Task: estimate the DFT (PBEsol) result for the (100) surface of MnCoSi2 (P21) (no spin).
Answer: E_surf 2.50 J m-2

Task: estimate the r2SCAN+U result for LiNi3AlO5 (C2/m, monoclinic).
Answer: formation energy -1.93 eV/atom